- tetragonal (P42/nmc) ZrO2:Mg with Mg at a cation-site fraction of 6.25% and compensating V_O at an O-site fraction of 3.12%, epitaxially strained to the (111) plane of the polar phase at +2% biaxial strain, in its own lowest-energy orientation, single Zr30Mg2O62 SQS: r2SCAN+rVV10 (remark: the tetragonal cell is distorted, and is tetragonal only on average) effective coordination number of Mg 4.8
- (0001) face of wurtzite-structure ZnO after hydroxylation, carrying 5.6 OH bridges per nm², surface O atom (bonded to Zn, and to Hf of the adsorbate; 0.6 Å above the adsorbate-free surface's top heavy atom) beside the adsorbed product of the step O-H* + Hf(NMe2)4 → O-Hf(NMe2)3* + HNMe2, θ = 0.92 nm⁻²: r2SCAN+rVV10 (remark: the slab has an unscreened polarization field; the product may have lower forms) bond length O-Zn 1.93 Å, bond length O-Hf (to the adsorbate) 1.90 Å
- a-InGaZnO (In:Ga:Zn = 1:4:1), Zn atom (bonded to 5 O; 3.83 Å from the defect) at interstitial H (charge -1; as H on metal; nearest metals Ga at 1.6 Å, Zn at 1.8 Å, Ga at 2.8 Å, Ga at 2.9 Å and In at 3.1 Å): r2SCAN meta-GGA (remark: not checked against measurements; a learned potential made the glass; usually not the lowest form at this charge; includes a lasting rearrangement of the glass; without the cell's charged background, about 0.2 eV higher per unit of positive charge; with the core hole its sign may differ) initial-state Zn 1s binding-energy shift (relative to its element's mean in the defect-free film) -0.67 eV, initial-state Zn 1s binding-energy shift (relative to the same atom without the defect) -0.13 eV
- La at the Cu(111)/β-Si3N4(0001) coincidence interface, solute substitution for Cu at a distance of 0.3 Å from the interface plane, one solute per 0.50 nm², 9:1 surface-cell coincidence, 0° rotation, strain on Si3N4 -0.3% and -0.3%: r2SCAN meta-GGA (remark: not checked against measurements; an idealized interface, with no sites tried inside the Si3N4; the solute relaxes over 1 Å off that site) segregation energy from a substitutional site in bulk Cu (negative if bound) -2.64 eV
- HfO2 in the antipolar Pbca structure, dual-substituted on the cation sublattice with 6.25% Y and 6.25% Nb, epitaxially strained to the (001) plane of the polar phase at -2% biaxial strain, in its own lowest-energy orientation, single Hf28Y2Nb2O64 SQS: r2SCAN+rVV10 effective coordination number of Y 6.8, mean bond length of Y 2.260 Å, effective coordination number of Hf 6.8, mean bond length of Hf 2.134 Å, effective coordination number of Nb 6.7, mean bond length of Nb 2.052 Å
- H-decorated N dangling bond with two Si neighbours near the interface of Si3N4 on the polar surfaces of GaN, Si3N4/GaN interface #2 (N-polar, (000-1)), 2.5 Å on the amorphous Si3N4 side: HSE06 hybrid DFT (remark: one site in one model; a lower structure may be missing; not checked against measurements) binding energy (positive if bound) relative to interstitial H 1.8 Å into the amorphous Si3N4 (Fermi level at mid-gap of GaN) -0.32 eV, binding energy (positive if bound) relative to interstitial H 1.8 Å into the amorphous Si3N4 (Fermi level at the CBM of GaN) 0.32 eV
- amorphous Ga-Zn mixed oxide with a molar Ga-to-Zn ratio of 1:5, O atom (neighbours Ga at 1.81 Å (which has 4 O), Zn at 1.95 Å (4 O), Zn at 1.95 Å (4 O); 3.18 Å from the defect) at an O vacancy holding one H (charge +1; as H on metal; the missing O was bonded to 1 Ga and 3 Zn; nearest metals Zn at 1.7 Å, Zn at 2.1 Å, Zn at 2.2 Å, Ga at 3.0 Å and Zn at 3.4 Å): r2SCAN meta-GGA (remark: such values missed their lab check; a learned potential made the glass; the sign means little, as η is near 1) quadrupole coupling C_Q of ¹⁷O -5.42 MHz, field-gradient asymmetry η 0.99
- HF/β-Si3N4(0001) (reconstructed, initially bare, HF coverage 2.7 nm⁻²), removal of one surface atom as NH3(g), in-plane supercell area: 1.50 nm2: r2SCAN+rVV10 (remark: not checked against measurements; a rebuilt layer, which a real surface needn't reach; an upper bound) removal energy (at the easiest site found, with any ligands taken from the surface) 9.84 eV